Simulation summary

According to r2SCAN meta-GGA, cubic ReV6Ge (Pm-3, #200) has a formation enthalpy of -0.31 eV/atom.
At the r2SCAN meta-GGA level, tetragonal ZnTi (P4/mmm, #123) shows a formation enthalpy of -0.26 eV/atom.
At the r²SCAN+U+rVV10 level, Cu2CoBr4 (I-42m) shows a formation enthalpy of -0.46 eV/atom.
According to r2SCAN meta-GGA, β-boron trioxide (Cmc21, #36) has a formation enthalpy of -2.53 eV/atom. In experiments on B2O3 (phase not stated), the formation enthalpy is -1273 kJ/mol (298 K).
At the DFT (PBE) level, tetragonal Nb3Ti (P4/mmm, #123) shows a formation enthalpy of 0.04 eV/atom.
According to r2SCAN meta-GGA, Na5Co2S5 (I4mm) has a formation enthalpy of -0.96 eV/atom.
At the r²SCAN+rVV10 level, rhombohedral EuCO3 (europium(II) carbonate) (R32, #155) shows a formation enthalpy of -2.37 eV/atom.
At the r²SCAN+D4 level, trigonal NbTe2 (niobium ditelluride) (P-3m1, #164) shows a formation enthalpy of -0.52 eV/atom.
At the r2SCAN meta-GGA level, tetragonal NiCo5 (P4/mmm, #123) shows a formation enthalpy of 0.03 eV/atom.
According to r2SCAN meta-GGA, Cu5Be3Zn2 (P4/mmm) has a formation enthalpy of -0.11 eV/atom.
At the r²SCAN+rVV10 level, monoclinic Ni2Cu3S12 (P2/m, #10) shows a formation enthalpy of -0.24 eV/atom.
According to r2SCAN meta-GGA, orthorhombic RbTaO3 (rubidium tantalate) (Cmcm, #63) has a formation enthalpy of -2.80 eV/atom.